Computed values

Compound; Symmetry; Case; Method; Calculated largest spacing between adjacent energy levels near the Fermi level [eV]; Calculated ε(lowest unoccupied) − ε(highest occupied) [eV]
SnSi2Ge3; Cc; neutral Sn vacancy, supercell size: 36 atoms; HSE06 hybrid DFT; 0.345; 0.000